Computed values

Na2TiSe3 (space group C2/m) by DFT-r2SCAN -> m_h* along a 0.27 mₑ, b-axis hole mass m_h,b 0.74 mₑ, hole effective mass m_h* normal to the (001) plane 5.1 mₑ
Ce8CoGa3 (space group P63mc) by DFT-r2SCAN -> saturation magnetisation μ_0M_s 0.29 T, spin polarisation at the Fermi level 53 %